Within r²SCAN, RuCo2NiRh2Al6 [Pmm2] is found to have a bulk modulus B$_{0}$ of 202 GPa. Within PBEsol, MgZnF2 [R-3m] is found to have a near-Fermi-level density of states (DOS, window half-width ≈ 0.4 eV) of 0.131 states/eV per atom. The (11$\bar{2}$0) surface plane of Zn$_{2}$Ba$_{2}$O$_{2}$SeTe [P3m1, no. 156] (d$_{slab}$ = 10.5 Å) was studied in HISS+SOC, where its electron affinity equals 1.7 eV. Within HISS, the (10$\bar{1}$0) surface plane of Ag$_{6}$LaSr$_{2}$ [P6/mmm, no. 191] (d$_{slab}$ = 14.2 Å) is found to have a near-Fermi-level density of states (DOS, window half-width ≈ 0.2 eV) of 0.431 states/eV per atom. Within HISS, the (100) surface of MgZn2WN4 [I-42m] (9.4 Å film) is found to have an electron affinity of 5.1 eV. A Fe atom occupying a Pd lattice site ($\mathrm{Fe_{Pd}}$) in CsCl-type AlPd (1 in every 16 substituted) was studied in MS-PBEl (remark: doubtful: it includes the strain energy of another functional's geometry), where its substitution energy equals 1.2 eV. Within MS-PBEl, a N atom occupying an O lattice site ($\mathrm{N_{O}}$) (site 1 of 4) in Zn$_{6}$CdO$_{7}$ [C2, no. 5] (7.14% N doping) is found to have a total magnetic moment per cell of 1 μB and a largest local magnetic moment (spin contribution) of 0.453 μB. A neutral N vacancy (site 2 of 3) in Mg3MoN4 [C2/m] (48-atom cell, from the pure elements) was studied in r²SCAN+D3(BJ)-ATM (remark: doubtful: it includes the strain energy of another functional's geometry), where its defect formation energy equals 3.4 eV. SnPd$_{8}$ [I4/mmm, no. 139] was studied in PBEsol, where its enthalpy of formation equals -0.3 eV per atom. BaSc4Al5 [P4/mmm] was studied in PET-MAD-S 1.6 (machine-learned potential), where its enthalpy of formation equals -0.4 eV per atom. Neutral antisite Ag on the Zr sublattice ($\mathrm{Ag_{Zr}}$) (14-fold site) in AgPtZr$_{4}$ [P4/mmm, no. 123] (24-site supercell) was studied in BEEF-vdW, where its near-Fermi-level density of states (DOS, window half-width ≈ 0.4 eV) equals 0.789 states/eV per atom. Within AM05, Hg substituting for Cu in LuCu2O4 [I41/a] (1 in 8) (remark: doubtful: it includes the strain energy of another functional's geometry) is found to have a substitution energy of 0.9 eV. The (10-10) surface of Mg3Sc3Pd2Au [P-62m] (12.4 Å film) was studied in r²SCAN+SOC, where its near-Fermi-level density of states (DOS, window half-width ≈ 0.2 eV) equals 0.807 states/eV per atom. A freestanding sheet of RuSe$_{2}$ (ruthenium diselenide) [C2/m, no. 12] (3L) was studied in HSE06+D3, where its ionisation energy equals 5.3 eV. Within MACE-MPA-0+D3(BJ) (machine-learned potential), a neutral Y vacancy defect ($\mathrm{Vac_{Y}}$) (9-fold site) in Y$_{2}$I$_{3}$ [C2/m, no. 12] (supercell of 30 atoms, under iodine-rich conditions) is found to have a defect formation energy of -1.9 eV. Within PBEsol, a Co atom occupying a Pd lattice site ($\mathrm{Co_{Pd}}$) (12-fold site) in Pd$_{5}$La$_{3}$Si [C2/m, no. 12] (1 in every 20 substituted) is found to have a substitution energy of 1.5 eV. Neutral antisite Se on the Ag sublattice ($\mathrm{Se_{Ag}}$) (site 1 of 2) in AlCuAg$_{2}$Se$_{4}$ [I$\bar{4}$, no. 82] (32-site supercell) was studied in PBEsol, where its near-Fermi-level density of states (DOS, window half-width ≈ 0.4 eV) equals 0.533 states/eV per atom. Within PBEsol, S substituting for N in Zr4RuN2 [Cmcm] (1 in 8) (remark: doubtful: it relaxed to a cell whose proportions differ from the given one's by over 8%) is found to have a substitution energy of 0.9 eV. Within MACE-MPA-0 (machine-learned potential), a Te atom occupying an I lattice site ($\mathrm{Te_{I}}$) in MgH$_{4}$O$_{2}$I$_{2}$ [C2/m, no. 12] (1 in every 6 substituted) (remark: doubtful) is found to have a substitution energy of 1.5 eV. Within r²SCAN, Zn substituting for Al in Cs2Al2P2O9 [P-1] (1 in 4) is found to have a lattice parameter a of 4.954 angstrom, a unit-cell parameter b of 7.228 angstrom, a c-axis length of 8.046 angstrom, a ⟨d⟩ from the doped site to its 4 NNs of 1.907 angstrom and a relative change in volume per atom of 0.906 %. Within MS-PBEl, a Bi atom occupying a Hf lattice site ($\mathrm{Bi_{Hf}}$) (site 3 of 3) in Hf$_{5}$N$_{2}$ [P$\bar{1}$, no. 2] (1 in every 20 substituted) is found to have a near-Fermi-level density of states (DOS, window half-width ≈ 0.4 eV) of 0.557 states/eV per atom. The (111) surface of Cs2PoI6 [Fm-3m] (20.3 Å film) was studied in r²SCAN+rVV10, where its ionisation energy equals 6.0 eV. A Sb atom occupying a W lattice site ($\mathrm{Sb_{W}}$) in CaWO$_{4}$ (calcium wolframate) [C2/c, no. 15] (1 in every 4 substituted) was studied in PBEsol (remark: doubtful: it relaxed to a cell whose proportions differ from the given one's by over 8%), where its total magnetic moment per cell equals 1 μB and its largest local magnetic moment (spin contribution) equals 0.186 μB. A Cl atom occupying an O lattice site ($\mathrm{Cl_{O}}$) (site 3 of 4) in Nb$_{2}$Cu$_{3}$O$_{8}$ [P$\bar{1}$, no. 2] (6.25% Cl doping) was studied in HSE06 (remark: not the ground state), where its total magnetic moment per cell equals 5 μB and its largest local magnetic moment (spin contribution) equals 0.747 μB.